When the elementary step Al(CH3)2BrCl* → Al(CH3)2Br* + Cl* on D0₂₃-type ZrAl3(110) with Al termination is calculated with RPBE//rev-vdW-DF2 (remark: this method puts whole depositions too far uphill), the ΔE of reaction with adsorbates at infinite separation is -0.19 eV.
When the reaction SiH3CH3* → SiH2CH3* + H* on Si-terminated CoSi2(111) precovered with 1.8 PF3 per nm² (1.12 nm² cell) is calculated with RPBE//rev-vdW-DF2 (remark: not checked against measurements), the ΔE of reaction with adsorbates at infinite separation is -0.58 eV.
We ran RPBE//r²SCAN+rVV10 on the etch step *OH + *OH → *O + H2O(g) (H2O forming from OH and a neighbouring OH; once the site has reacted with 2 HF) on clean monoclinic HfO2(-111) surface (1.31 nm² cell) (remark: not checked against measurements; other bonds change too; the initial surface may have a lower form; the reference surface relaxed to a lower form) and found that its net reaction energy after product desorption is 2.08 eV and its ΔE_rxn (separated products, best site found) is 0.88 eV.
We ran r²SCAN+rVV10 on the etch step (*N)SiF3 + HF(g) + H2O(g) → *NH + H2O(g) + SiF4(g) (HF breaking the last Si-N back bond, with H2O as the proton's relay; once the site has reacted with 2 HF) on a-Si3N4 surface at coverages of 4.3 nm⁻² for NH2 and 4.3 nm⁻² for NH (at the Si that starts bonded to F at 1.57, F at 1.58, F at 1.59 and N at 1.68 Å, whose 1.68 Å bond breaks, 1.16 nm² cell) (remark: not checked against measurements; its edge-sharing tetrahedra may be unusually reactive; one patch of a glass that a learned potential made; one site of one small amorphous model; the reference surface relaxed to a lower form; the surface is metastable, as it has a lower form) and found that its overall reaction energy (isolated reactants to isolated products) is -0.77 eV.
When the reaction Si-O + H2 → Si-H + H-O of one molecule with one Si-O bond in densified amorphous SiO2 (at one 1.61 Å bond picked as typical, with the attacked Si bonded to 4 O, and the leaving O to 2 Si at an angle of 142° to the bond) is calculated with rev-vdW-DF2 on r²SCAN+rVV10 geometries (remark: the same calculation in r2SCAN+rVV10 missed its lab check on reaction energies; the glass is a bond-switching model), the reaction energy relative to the gas-phase molecule and the pristine glass (negative = exothermic) is 1.70 eV.
We ran rev-vdW-DF2 on H2O* → OH* + H* on Rh(111) with 2.5 Me-amd per nm² (1.57 nm² cell, Me-amd: N,N'-dimethylacetamidinate) (remark: not checked against measurements) and found that its ΔE of reaction with adsorbates at infinite separation is 0.00 eV.
We ran r²SCAN on r²SCAN+rVV10 geometries on the reaction B-O + CH3OH → B-OCH3 + H-O of one molecule with one B-O bond in Si28B6P4O75 glass (a borophosphosilicate with Si, B and P in the atomic proportions 14:3:2) (at one 1.35 Å bond picked for a low product, with the attacked B bonded to 3 O, and the leaving O to 1 B and 1 Si at an angle of 155° to the bond) (remark: the same calculation in r2SCAN+rVV10 missed its lab check on reaction energies; the glass is a bond-switching model; other bonds change too) and found that its reaction energy relative to the gas-phase molecule and the pristine glass (negative = exothermic) is -0.55 eV.
When the etch step (*Si)2SiCl2 + Cl(g) → (*Si)SiCl3 + *Si• (Cl• breaking the Si-Si back bond; once the site has reacted with 1 Cl2) on Si(111), with one Cl on each top Si atom (1.15 nm² cell) is calculated with RPBE//r²SCAN+rVV10 (remark: not checked against measurements; an adsorbed atom starts beneath the surface; includes the strain of a crowded layer; its electronic state is in doubt; other bonds change too; without the halogen atom's spin-orbit coupling), the ΔE_rxn (separated reactants → product) is -2.24 eV.
We ran r²SCAN+rVV10//rev-vdW-DF2 on the reaction Al(CH3CH(CH2)CH3)3Cl* → Al(CH3CH(CH2)CH3)3* + Cl* on Al-terminated NiAl(100) (remark: this method puts whole depositions too far uphill) and found that its ΔE of reaction with adsorbates at infinite separation is -0.31 eV.
When the reaction Al(CH3CH(CH2)CH3)2(Me-amd)* → Al(CH3CH(CH2)CH3)2* + Me-amd* on Al-terminated Ni2Al3(10-11) (Me-amd: N,N'-dimethylacetamidinate) is calculated with r²SCAN+rVV10//rev-vdW-DF2 (remark: this method puts whole depositions too far uphill), the ΔE of reaction with adsorbates at infinite separation is -0.42 eV.
When the splitting of surface-bound N2O into surface-bound N2 and O on the molybdenum (110) surface already carrying 2.3 ethylcyclopentadienyl ligands per square nanometer (1.75 nm² cell) is calculated with r²SCAN+rVV10//rev-vdW-DF2 (remark: not checked against measurements; an adsorbed state may be short-lived; it may split as it lands), the ΔE of reaction with adsorbates at infinite separation is -3.04 eV.
When the reaction Si3H8* → SiH3SiH2SiH2* + H* on Ni-terminated δ-Ni2Si(100) (axes b < a < c) precovered with 2.9 CH2CHCH2 per nm² (1.05 nm² cell) is calculated with RPBE//rev-vdW-DF2 (remark: not checked against measurements; the layer rearranges into a higher form than its reference, and a lower one may exist; an adsorbate has partly split; it may split as it lands), the ΔE of reaction with adsorbates at infinite separation is -0.06 eV.
We ran RPBE//rev-vdW-DF2 on the reaction Al(Me-amd)(CH3)* → Al(Me-amd)* + CH3* on Al/Cu-terminated η2-CuAl(001) (axes b < c < a) (Me-amd: N,N'-dimethylacetamidinate) (remark: this method puts whole depositions too far uphill) and found that its ΔE of reaction with adsorbates at infinite separation is 0.85 eV.
When the reaction CH3* + H* → CH4(g) (recombinative desorption) at two top atoms that face each other across a trough (Ga-CH3 and As-H) on otherwise uncovered (110) surface of GaAs (1.35 nm² cell) is calculated with HSE06-D3(BJ)//r²SCAN+rVV10 (remark: not checked against measurements), the reaction energy including product desorption is -0.53 eV, the ΔE_rxn (adsorbed products, before desorption) is -0.76 eV and the E_des of the gaseous product is 0.23 eV.
When the reaction Zr-O + H2S → Zr-SH + H-O of one molecule with one Zr-O bond in ZrO2 in the amorphous state (at one 2.04 Å bond picked as typical, with the attacked Zr bonded to 6 O, and the leaving O to 3 Zr at angles of 106° and 142° to the bond) is calculated with PBE0-D3(BJ) on r²SCAN+rVV10 geometries (remark: the same calculation in r2SCAN+rVV10 missed its lab check on reaction energies; a learned potential made the glass; other bonds change too; the search is unsure in glasses with a metal; the attacked bond doesn't fully break), the reaction energy relative to the gas-phase molecule and the pristine glass (negative = exothermic) is 1.28 eV.
We ran optB88-vdW//rev-vdW-DF2 on the reaction MoO2Cl2* + Si* → MoO2Cl* + SiCl* on Si-terminated Mo3Si(110) precovered with 11.8 O per nm² (1.35 nm² cell) (remark: this method puts whole depositions too far uphill; the surface itself rearranges; the layer rearranges into a higher form than its reference, and a lower one may exist; it may split as it lands; an adsorbed state may be short-lived; the layer has a lower arrangement that the search missed) and found that its ΔE of reaction with adsorbates at infinite separation is -0.87 eV.
We ran RPBE//rev-vdW-DF2 on the reaction Ta(CH3)2(NH)Cl* → Ta(CH3)2Cl* + NH* on N-terminated ε-TaN(10-11) (remark: this method puts whole depositions too far uphill) and found that its ΔE of reaction with adsorbates at infinite separation is 0.35 eV.
When the reaction AlH2(iPr-amd)* → AlH2* + iPr-amd* on Al/Cu-terminated θ-CuAl2(101) (iPr-amd: N,N'-diisopropylacetamidinate) is calculated with optB88-vdW//rev-vdW-DF2 (remark: this method puts whole depositions too far uphill), the ΔE of reaction with adsorbates at infinite separation is 0.19 eV.
When the reaction HfHCpN* → HfCpN* + H* on Hf/N-terminated HfN(100) is calculated with RPBE//rev-vdW-DF2 (remark: this method puts whole depositions too far uphill), the ΔE of reaction with adsorbates at infinite separation is 0.78 eV.